Computed values

Q: What does PBEsol give for Co1 Rh1 Ti1 Zn1 in F-43m, No. 216?
A: The lowest optical phonon frequency at Γ (imaginary shown as negative) is 217.1 cm^-1.

Q: What does HSE06+D3 give for Sb6Se6TeS2 in Cm?
A: The average volume per atom is 27 Å3/atom.

Q: What does r2SCAN+SOC give for a neutral Bi vacancy (V_Bi) in As1 Bi1 Sc2 Zr2 in I4mm, No. 107 (simulation box of 30 atoms)?
A: The electronic density of states near the Fermi level (within about 0.4 eV) is 0.925 states/eV per atom.

Task: estimate the WC result for CeTiGe in I4/mmm.
Answer: electronic density of states near the Fermi level (within about 0.2 eV) 2.752 states/eV per atom, spin polarization near EF 39.91 % and maximum atom-resolved spin moment 0.579 μ_B